With HISS, we obtain for an O vacancy with added F near the interface of amorphous Hf0.5Zr0.5O2 on amorphous SiO2 (0.3 Å into the amorphous Hf0.5Zr0.5O2 from interface 1) (remark: one site in one model; a metastable level in HSE06; the same calculation in HSE06 missed its lab check) an ε(+1/0) − E_VBM, a-Hf0.5Zr0.5O2 of 5.28 eV.